Computed values

Q: What does r2SCAN+D3(BJ)-ATM give for the point defect Hf_Bi (site 2 of 2) in BiTaO₄ [No. 2] (1-in-4 replacement)?
A: The total spin magnetic moment of the cell is 1 μB and the largest single-site spin moment (m_max) is 0.166 μB.

Q: What does r2SCAN give for the point defect Fe_Co in LaCoN₃ [No. 12] (x_Fe = 25%) (remark: doubtful)?
A: The total spin magnetic moment of the cell is 1 μB and the largest single-site spin moment (m_max) is 1.662 μB.

Task: estimate the HLE16 result for the point defect Pb_Al (site 1 of 5) in InAl₅AsSb₅ [No. 156] (1-in-20 replacement) (remark: doubtful: the moment doesn't fit the electron count, so bands are partly filled on this k-mesh).
Answer: total spin magnetic moment of the cell 0.558 μB and largest single-site spin moment (m_max) 0.064 μB

Task: estimate the mBEEF result for Sb substituting for Cd (site 2 of 2) in Cd2HgZn3Se6 [P3m1] (12.5% Sb) (remark: doubtful: the moment doesn't fit the electron count, so bands are partly filled on this k-mesh).
Answer: total spin magnetic moment of the cell 0.778 μB and largest single-site spin moment (m_max) 0.190 μB

Q: What does PBEsol give for a neutral O vacancy (site 2 of 3) in FeSO4 [Pmn21] (24-atom cell) (remark: not the ground state)?
A: The total spin magnetic moment of the cell is 16 μB and the largest single-site spin moment (m_max) is 3.487 μB.

Q: What does HSE06 give for the point defect Nb_Mo in Sr₂MoAlO₆ [No. 225] (1-in-4 replacement)?
A: The total spin magnetic moment of the cell is 3 μB and the largest single-site spin moment (m_max) is 0.792 μB.

Task: estimate the WC result for the point defect Rh_Ag in chalcopyrite AgGaTe₂ (1-in-8 replacement) (remark: doubtful: the moment doesn't fit the electron count, so bands are partly filled on this k-mesh).
Answer: total spin magnetic moment of the cell 1.181 μB and largest single-site spin moment (m_max) 0.550 μB

Task: estimate the PBEsol result for the point defect V_O× in Ba₃OS₂ [No. 164] (supercell size: 24 atoms) (remark: doubtful: the moment doesn't fit the electron count, so bands are partly filled on this k-mesh).
Answer: total spin magnetic moment of the cell 1.111 μB and largest single-site spin moment (m_max) 0.023 μB